Q: What does r²SCAN give for MoRhIr2 in Ama2, No. 40?
A: The Fermi-level DOS projected onto Mo 4d orbitals (per eV per Mo atom) is 0.69, the Fermi-level DOS projected onto Rh 4d orbitals (per eV per Rh atom) is 0.64 and the Fermi-level DOS projected onto Ir 5d orbitals (per eV per Ir atom) is 0.51.